We ran PBE0 on Be3MgO4 in #121 and found that its calculated smallest direct gap is 8.457 eV.
We ran HSEsol on ordered Na0.5Li0.5Se in #194 and found that its calculated smallest direct gap is 1.374 eV.
We ran AM05 on Sr2H2ClBr in #99 (applied [110]–[001] shear of +6.75%) and found that its calculated smallest direct gap is 3.812 eV.
We ran GW (G₀W₀@LDA) on cubic STO in #221 and found that its calculated smallest direct gap is 3.836 eV. When it is measured, the smallest direct gap is 3.75 eV (cubic perovskite).